When Va_Ge (q = 0) (site 2 of 2) in GeSi2N4 [#6] (28-atom cell, from the pure elements) is calculated with DFT (PBE) (remark: doubtful: it includes the strain energy of another functional's geometry), the defect formation energy is 8.09 eV.

We ran PW91 on a neutral Sn vacancy in Mg2SnGeO6 [R3] (40-atom cell) and found that its net spin moment of the cell is 4 μB and its largest spin moment on one atom is 0.587 μB.

When the (001) surface of rutile VO2 [P42/mnm] (6.8 Å film) is calculated with PET-MAD-S 1.6 (machine-learned potential), the surface energy is 1.36 J/m².

When Va_Ge (q = 0) in Ge3Si3N8 [#174] (28-atom cell) is calculated with DFT (PBEsol), the theoretical widest gap near the Fermi level is 2.463 eV and the theoretical gap between filled and empty levels is 0.000 eV.